[ωB97M-V//ωB97X-D3(BJ)] the gas-phase dissociation Se(SiMe3)F → SeF + SiMe3 (remark: not checked against measurements): D_0 = 3.39 eV
[B2GP-PLYP-D3(BJ)//ωB97X-D3(BJ)] gas-phase dissociation GeCl2(OMe2) → GeCl2 + Me2O (remark: not checked against measurements): D_0 = 0.72 eV
[PBE0-D3(BJ)//ωB97X-D3(BJ)] the gas-phase dissociation Rh(allyl)(CO)3 → Rh(CO)3 + allyl (remark: not checked against measurements): D_0 = 2.21 eV
[CCSD(T)//ωB97X-D3(BJ)] the gas-phase dissociation ReO2(NH2) → ReO2 + NH2 (remark: not checked against measurements; some of this molecule's thresholds have a large triples correction): D_0 = 4.68 eV
[ωB97M-V//ωB97X-D3(BJ)] cleavage of the Pt(PF3)2–PF3 bond in gas-phase Pt(PF3)3 (remark: not checked against measurements): D_0 = 1.36 eV
[B2GP-PLYP-D3(BJ)//ωB97X-D3(BJ)] gas-phase dissociation ZnMe(hfac) → Zn(hfac) + CH3, hfac: hexafluoroacetylacetonato (remark: not checked against measurements): D_0 = 3.09 eV
[CCSD(T)//ωB97X-D3(BJ)] gas-phase dissociation EtCpH → C6H7 (SMILES [CH2]C1=CC=CC1) + CH3, parent molecule: 1-ethylcyclopentadiene (remark: not checked against measurements): D_0 = 2.97 eV
[B2GP-PLYP-D3(BJ)//ωB97X-D3(BJ)] the gas-phase dissociation NiCpH → NiH + Cp (remark: not checked against measurements; spin-contaminated): D_0 = 3.13 eV